First-principles data

Within PBEsol, Pt2Al3 in P-3m1 (+3% biaxial strain in the (0001) plane) (remark: doubtful) is found to have an ω_p ∥ c of 4.428 eV.